First-principles data

Li<sub>2</sub>ZnO<sub>2</sub> in Fdd2, #43 by r2SCANh => cell volume per atom 9.7 A^3/atom